Crystal, Symmetry, System, Functional, Remark, Result
ordered W0.75Mo0.25S2, P-6m2, "V(W), 1a (0, 0, 0), allowed μi giving the lowest defect ΔHf", r2SCAN+rVV10 with HSE06 band edges, -, energy of formation for net charge 0 with the electron chemical potential at the VBM 4.06 eV; energy of formation for net charge -1 with the electron chemical potential at the VBM 4.43 eV; energy of formation for net charge -2 with the electron chemical potential at the VBM 5.39 eV
CsNbB2O6, Pmn21, V(Cs), r2SCAN with HSE06 band edges, further charges may be stable, (−/0) charge transition level above the VBM 1.23 eV; (−/0) charge transition level below the CBM 3.59 eV